Task: estimate the r²SCAN molecular dynamics result for the recoil ejection of AlF from the surface of pristine Al(111) after an uptake of 1.2 F atoms nm⁻² (one run with AlF recoiling as a unit at an initial 2.57 eV along the outward normal, bound to the surface by 6 Al–Al bonds, its Al starting 1.69 Å below the uppermost atom, 0.83 nm² supercell at 0 K).
Answer: maximum restoring force on AlF 1.39 eV/Å, AlF rise at max. force 1.48 angstrom, angle between the AlF velocity and the surface normal at the moment of escape 2 °, translational kinetic energy of AlF parallel to the surface at the moment of escape 0.00 eV, internal kinetic energy E_kin,int of AlF on clearing the surface 0.00 eV and substrate kinetic energy as AlF escapes from the surface 0.09 eV